Mg$_{2}$Fe$_{2}$Se$_{5}$ (Pbcm); r2SCAN+rVV10; cell volume per atom 22.3 Å3/atom
LiBePO$_{2}$F$_{4}$ (Fdd2); r2SCAN0; E$_{f}$ -2.97 eV/atom
SrZnO$_{2}$ (Cmcm); r2SCAN+U; E$_{f}$ -2.25 eV/atom
Zr$_{2}$Nb$_{2}$Mn$_{3}$ (P6/mmm); r2SCAN meta-GGA; volumetric mass density 7.24 g/cm3; E$_{compound}$ − E$_{competing}$ phases 27 meV per atom; cohesive energy E$_{c}$ 4.93 eV/atom; total density of states (TDOS) at E$_{F}$ 0.63 per eV per atom
Dy$_{2}$MgS$_{4}$ (Fd-3m); r2SCAN, harmonic; min. optical phonon freq. at Γ (DFT-r2SCAN, neg. if imag.) 48 cm⁻¹; max. phonon frequency at q = 0 (r2SCAN, without NAC) 336 cm⁻¹; ω$_{min}$ at cell-doubling q-points (r2SCAN, negative if imaginary) 42 cm⁻¹; wavenumber of the largest imaginary mode at the r²SCAN level (written as negative, 0 if absent) 0 cm⁻¹; maximum phonon frequency (r2SCAN) 361 cm⁻¹; avg. phonon freq. (DFT, r2SCAN) 197 cm⁻¹
K$_{3}$Tc$_{2}$O$_{4}$F$_{3}$(0 0 1) (I4/mmm); r2SCAN meta-GGA; surface energy γ 0.15 J/m^2
Ni$_{2}$CoSe$_{6}$ (Pbca); r2SCAN meta-GGA; largest atomic magnetic moment 1.25 μ_B; μ$_{0M}$ 0.00 T; abs(P(E$_{F}$)) 0.00 %; ferromagnetic stabilization energy relative to the lowest competing magnetic order -71 meV per magnetic atom
Zr2W3B3 (P21/m); r2SCAN meta-GGA; volumetric mass density 12.14 g/cm3; E$_{compound}$ − E$_{competing}$ phases 62 meV per atom; cohesive energy E$_{c}$ 7.29 eV/atom; total density of states (TDOS) at E$_{F}$ 0.26 per eV per atom
BiSe3 (P-31m); r2SCAN+D4; cell volume per atom 35.0 Å3/atom
Y$_{6}$Rh$_{5}$Cu(0 1 0) (Cmmm), another cut; r2SCAN meta-GGA; surface energy γ 1.34 J/m^2
TiCu3P2 (P21/c); r2SCAN+rVV10; volumetric mass density 6.37 g/cm3; E$_{compound}$ − E$_{competing}$ phases 109 meV per atom; cohesive energy E$_{c}$ 4.47 eV/atom; total density of states (TDOS) at E$_{F}$ 0.35 per eV per atom
SrCaAgF$_{5}$ (P2$_{1}$/c); r2SCAN meta-GGA; volumetric mass density 4.73 g/cm3; E$_{compound}$ − E$_{competing}$ phases 59 meV per atom; cohesive energy E$_{c}$ 4.81 eV/atom
ZnFeO(PO$_{4}$) (C2/c); r2SCAN+U; shear modulus μ 69 GPa; modulus of elasticity 181 GPa
Co$_{9}$Al (P4/m), compare: mixture; DFT-LDA; volume V calculated within the local density approximation (LDA) 10.24 Å3/atom; E$_{form}$ calculated within the LDA -0.087 eV/atom; largest magnetic moment on any atom from DFT-LDA 1.46 μ_B
Mn2FeCo (P4/nmm); r2SCAN meta-GGA; volumetric mass density 7.57 g/cm3; E$_{compound}$ − E$_{competing}$ phases 76 meV per atom; cohesive energy E$_{c}$ 4.06 eV/atom; total density of states (TDOS) at E$_{F}$ 0.61 per eV per atom
Au4ZrO4 (Immm); r2SCAN meta-GGA; cell volume per atom 15.9 Å3/atom